Relaxed structures from a DFT study of these cases:
- bulk polar (Pca21) Hf0.5Zr0.5O2; ordered alloy, stress-free
- bulk bcc W; stress-free
- a shorted capacitor of polar (Pca21) Hf0.5Zr0.5O2 (001) between W(110) electrodes; 8 cation planes thick, ordered alloy, bcc W strained to fit the film, abrupt single-domain model

They can include metastable forms, forms that only their symmetry keeps from distorting, and reference structures, such as a clean host or a free molecule. Many lattices were held, and may come from another functional. Learned potentials proposed many of the starting structures, and made any amorphous part.

A periodic stack of film and electrode (24 Hf, 97 O, 55 W and 24 Zr atoms), relaxed in r2SCAN+rVV10 with its third lattice vector free:
200
Lattice="5.2453 0 0 0.0046 15.1053 0 -0.3491 3.4704 31.8887" pbc="T T T"
Hf 5.041 15.009 -0.002
Hf 5.087 10.005 0.14
O 3.233 10.934 0.427
O 3.351 0.925 0.598
O 0.718 6.568 0.59
O 0.738 11.748 0.552
O 0.736 1.557 0.704
O 3.364 5.865 0.713
O 3.96 8.389 1.091
O 1.445 8.915 1.091
O 3.965 13.556 1.108
O 1.347 14.114 1.084
O 3.983 3.488 1.159
O 1.34 4.011 1.175
O 4.898 10.334 2.118
Zr 2.869 9.996 2.414
Zr 2.692 15.028 2.444
Hf 0.137 2.6 2.496
Zr 2.769 4.965 2.543
Hf 0.15 7.735 2.504
Hf 0.038 12.458 2.471
O 1.892 6.679 3.148
O 1.831 11.617 3.082
O 4.515 0.94 3.151
O 1.887 1.617 3.189
O 4.54 5.993 3.201
O 3.849 3.586 3.729
O 1.203 3.976 3.734
O 3.725 13.803 3.682
O 1.111 13.926 3.653
O 3.851 8.652 3.764
O 1.214 9.005 3.809
O 4.186 11.453 3.908
Zr 2.565 12.507 4.924
Hf 5.093 14.946 4.947
Zr 2.459 2.552 5.033
Hf 5.072 4.934 5.021
Zr 2.44 7.635 5.048
Hf 5.036 9.96 5.127
O 3.346 0.871 5.706
O 0.697 1.55 5.703
O 3.3 5.881 5.683
O 0.699 6.596 5.755
O 0.82 11.552 5.818
O 3.356 10.932 6.025
O 4.097 13.589 6.218
O 1.442 13.969 6.221
O 4.039 3.544 6.268
O 1.388 3.922 6.27
O 4.019 8.53 6.325
O 1.387 8.938 6.363
Hf 0.162 2.535 7.522
Zr 2.783 4.901 7.548
Hf 0.191 12.592 7.517
Zr 2.791 14.937 7.491
Hf 0.176 7.588 7.593
Zr 2.789 9.915 7.676
O 1.926 1.554 8.211
O 4.561 5.875 8.258
O 1.93 6.596 8.278
O 1.898 11.607 8.349
O 4.555 15.963 8.259
O 4.575 10.928 8.378
O 3.852 3.52 8.802
O 1.207 3.899 8.801
O 3.846 13.587 8.784
O 1.21 13.971 8.79
O 3.878 8.524 8.882
O 1.211 8.918 8.905
Zr 2.459 2.516 10.049
Hf 5.076 14.934 10.039
Hf 5.083 4.871 10.069
Zr 2.456 7.562 10.14
Hf 5.083 9.912 10.145
Zr 2.464 12.598 10.087
O 0.686 1.526 10.77
O 3.316 5.831 10.765
O 0.685 6.562 10.828
O 3.313 10.875 10.822
O 0.702 11.601 10.846
O 3.322 15.917 10.765
O 4.033 3.5 11.342
O 1.397 3.889 11.33
O 4.046 13.575 11.343
O 1.391 13.974 11.343
O 4.031 8.526 11.414
O 1.391 8.929 11.433
Hf 0.174 2.528 12.567
Zr 2.791 4.883 12.602
Hf 0.18 12.601 12.609
Zr 2.803 14.942 12.588
Hf 0.191 7.572 12.656
Zr 2.812 9.925 12.665
O 1.93 1.559 13.263
O 4.595 5.829 13.281
O 1.976 6.624 13.295
O 4.606 10.871 13.317
O 1.965 11.672 13.283
O 4.567 15.942 13.304
O 3.869 3.484 13.895
O 1.225 3.894 13.862
O 3.902 8.517 13.947
O 3.866 13.567 13.884
O 1.218 13.995 13.893
O 1.256 8.96 13.992
Zr 2.443 2.469 15.101
Hf 5.063 4.832 15.09
Zr 2.413 12.644 15.134
Hf 5.039 14.943 15.12
Zr 2.458 7.584 15.185
Hf 5.063 9.919 15.176
O 3.337 5.829 15.725
O 0.674 6.591 15.733
O 3.268 10.88 15.692
O 0.668 11.646 15.742
O 3.249 15.847 15.744
O 0.642 16.639 15.825
O 1.363 3.817 16.398
O 3.96 3.524 16.487
O 3.954 8.614 16.493
O 3.988 13.536 16.453
O 1.28 14.045 16.474
O 1.315 8.881 16.645
Hf 0.143 2.556 17.606
Zr 2.713 4.88 17.623
Hf 0.027 7.431 17.573
Zr 2.761 10.083 17.614
Hf 0.183 12.629 17.638
Zr 2.835 14.782 17.708
O 4.755 10.753 18.029
O 2.133 12.015 17.992
O 0.774 5.595 18.088
O 3.345 6.759 18.121
O 4.119 16.242 18.182
O 1.481 16.296 18.573
W 0.734 5.288 20.075
W 3.216 6.75 20.125
W 4.901 10.739 20.066
W 2.141 12.23 20.066
W 1.342 2.601 20.226
W 1.548 14.922 20.243
W 4.07 16.306 20.218
W 3.657 3.944 20.256
W 4.462 13.561 20.256
W 0.273 8.09 20.391
W 2.593 9.441 20.388
W -0.21 3.268 22.395
W 2.169 4.655 22.384
W 4.548 6.001 22.417
W 1.676 7.343 22.432
W 4.052 8.77 22.445
W 1.188 10.182 22.437
W 3.571 11.518 22.413
W 0.702 12.847 22.385
W 3.077 14.24 22.402
W 0.238 15.631 22.411
W 2.63 16.988 22.423
W 3.577 3.942 24.603
W 0.717 5.311 24.602
W 3.108 6.698 24.603
W 0.243 8.084 24.618
W 2.603 9.45 24.634
W -0.256 10.821 24.635
W 2.151 12.196 24.618
W 4.542 13.566 24.613
W 1.665 14.925 24.622
W 4.054 16.307 24.629
W 1.204 17.682 24.605
W -0.253 3.27 26.847
W 2.132 4.624 26.792
W 4.541 6.004 26.784
W 1.663 7.367 26.808
W 4.034 8.756 26.847
W 0.699 12.843 26.835
W 3.093 14.226 26.826
W 0.248 15.655 26.848
W 2.621 16.991 26.842
W 1.179 10.136 26.86
W 3.559 11.47 26.868
W 3.542 4.025 28.939
W 3.053 6.577 28.892
W 0.282 8.108 28.919
W 1.753 14.869 28.873
W 4.586 13.585 28.952
W 1.178 17.828 29.041
W 0.621 5.315 29.057
W 2.622 9.34 29.078
W 4.919 10.67 29.099
W 2.116 12.054 29.076
W 4.03 16.23 29.072
O 0.985 13.516 30.283
O 3.871 12.261 30.387
O 3.006 17.714 30.387
O 0.342 6.864 30.58
O 2.936 7.704 30.588
O 0.23 16.922 30.583
Zr 2.042 16.149 31.777
Zr 2.038 6.082 31.856
Hf 4.672 8.353 31.858
Zr 2.121 10.93 31.885
